DFT results

We ran optB86b-vdW on Ag4Pd2InSb (space group Immm) (remark: doubtful: it includes the strain energy of another functional's geometry) and found that its formation energy referenced to the I4/mmm phases of Ag6InSb and Pd6InSb is -32.90 meV/atom.